## CCCH2CH2C(O)O* + O* → CCCH2CHC(O)O* + OH* on Ir(100)
optB88-vdW//rev-vdW-DF2 results
remark: the same calculation in rev-vdW-DF2 missed its lab check; the barrier may be too low, as DFT didn't follow the whole path
activation barrier from the separately adsorbed reactants: 1.35 eV

## reaction MoH2(EtCp)2* + H* → MoH2(EtCp)* + EtCpH* on Mo(110) precovered with 9.1 H per nm², 1.75 nm² cell, EtCpH: 1-ethylcyclopentadiene
RPBE//rev-vdW-DF2 results
remark: an adsorbate's ring lies on the surface, and has nearly left its metal; the barrier may be too low, as DFT didn't follow the whole path; DFT didn't follow the whole path
activation barrier from the separately adsorbed reactants: 2.97 eV

## cyclo[C(CH(CH2)(CH3))CHCHC(CH3)CHCH]_ad + O_ad → cyclo[C(C(CH2)(CH3))CHCHC(CH3)CHCH]_ad + OH_ad on the (10-15) surface of Ru
rev-vdW-DF2 results
remark: this method missed its lab check; a lower path, on which other bonds change too, may exist
activation barrier from the separately adsorbed reactants: 1.62 eV

## reaction Ni(iPr-amd)2* + H* → Ni(iPr-amd)* + HiPr-amd* on Al-terminated Ni2Al3(10-11), HiPr-amd: N,N'-diisopropylacetamidine, iPr-amd: N,N'-diisopropylacetamidinate
optB88-vdW//rev-vdW-DF2 results
remark: the same calculation in rev-vdW-DF2 missed its lab check; the barrier may be far too high, as the path may not begin at the reactant's lowest pose
activation barrier from the separately adsorbed reactants: 1.85 eV

## H2O* + Cl* → HCl* + OH* on Rh(100)
rev-vdW-DF2 results
remark: this method missed its lab check; only an estimate, as no saddle converged; a reactant or product has no intact minimum
activation barrier from the separately adsorbed reactants: 1.75 eV

## the reaction ZrCp2* + H* → Zr(Cp)* + CpH* on Al-terminated D023-ZrAl3(110)
r2SCAN+rVV10//rev-vdW-DF2 results
remark: the same calculation in rev-vdW-DF2 missed its lab check; the path may rise further; only an estimate, as no saddle converged
activation barrier from the separately adsorbed reactants: 1.30 eV

## Ni(CH2CHCH2)* + O* → Ni(CH2CHCH)* + OH* on Ni(111)
rev-vdW-DF2 results
remark: this method missed its lab check
activation barrier from the separately adsorbed reactants: 1.28 eV

## AlH2_ads + CuI_ads → AlH2I_ads + Cu_ads on mixed Al/Cu-terminated θ-CuAl2(101)
optB88-vdW//rev-vdW-DF2 results
remark: the same calculation in rev-vdW-DF2 missed its lab check
activation barrier from the separately adsorbed reactants: 0.20 eV

## the reaction NH3* + F* → NH2* + HF* on Hf/N-terminated HfN(100)
rev-vdW-DF2 results
remark: this method missed its lab check; freeing the products takes more than this barrier; the path's real top is probably higher; only an estimate, as no saddle converged; a reactant or product has no intact minimum
activation barrier from the separately adsorbed reactants: 1.72 eV

## reaction Si3H8* + F* → SiH3SiH2SiH2* + HF* on Si-terminated tetragonal MoSi2(112) precovered with 14.5 F per nm², periodic surface cell of 1.24 square nanometres
r2SCAN+rVV10//rev-vdW-DF2 results
remark: the same calculation in rev-vdW-DF2 missed its lab check on clean surfaces' barriers; the surface itself rearranges; the layer rearranges into a lower form than its reference; the layer has a lower arrangement that the search missed; the barrier may be far too high, as the path may not begin at the reactant's lowest pose; the layer rearranges into a higher form than its reference, and a lower one may exist; may include a further rebuilding of the surface
activation barrier from the separately adsorbed reactants: 3.66 eV

## Langmuir–Hinshelwood step Zn(C2H5)2* + WCl5* → Zn(C2H5)2Cl* + WCl4* on W(110)
optB88-vdW//rev-vdW-DF2 results
remark: the same calculation in rev-vdW-DF2 missed its lab check; only an estimate, as no saddle converged; the top lies below the separated reactants or products
activation barrier from the separately adsorbed reactants: 0.45 eV

## reaction Si2H6* + Cl* → SiH3SiH2* + HCl* on Ru/Si-terminated CsCl-type RuSi(110) precovered with 7.2 Cl per nm², periodic surface cell of 0.97 square nanometres
RPBE//rev-vdW-DF2 results
remark: the surface itself rearranges; the layer rearranges into a higher form than its reference, and a lower one may exist; the barrier may be far too high, as the path may not begin at the reactant's lowest pose
activation barrier from the separately adsorbed reactants: 1.37 eV